Simulation summary

[B2GP-PLYP-D3(BJ)//ωB97X-D3(BJ)] gaseous MoCl5(thf)⁺, singlet, cation of: pentachloro(tetrahydrofuran)molybdenum: singlet-to-triplet electronic energy change = 1.12 eV